compound	space group	case	functional	remark	result
KTiAs	P4/nmm	(001) surface	r2SCAN+rVV10	-	electron work function 2.01 eV
orthorhombic ScGeAsTe4	Pnma	-	r2SCAN meta-GGA	-	mean atomic volume 31.0 Å³ per atom
CdMnAlF7	P21/m	temperature: 300	r2SCAN+U	without scattering by spins	maximum directional κ_L at 300 K from the r2SCAN+U phonon Boltzmann transport equation 2.83 W m-1 K-1; directionally averaged isotopically pure lattice thermal conductivity κ_lat at 300 K from the Boltzmann transport equation with r²SCAN+U 2.15 W m-1 K-1; r2SCAN+U phonon thermal conductivity in the a direction at 300 K from Boltzmann transport theory 2.06 W m-1 K-1; lattice contribution to the thermal conductivity along b at 300 K (Peierls–Boltzmann equation, r2SCAN with a Hubbard U correction) 2.83 W m-1 K-1; κ_ph ∥ c (300 K, BTE, r2SCAN with Hubbard U) 1.67 W m-1 K-1
orthorhombic CdZnSb4	P212121	temperature: 600, bands: hse06, carriers: electrons, doping: 19	r2SCAN's bands fitted to HSE06's (with spin-orbit coupling)	-	HSE06+SOC band gap of the bands used 1.10 eV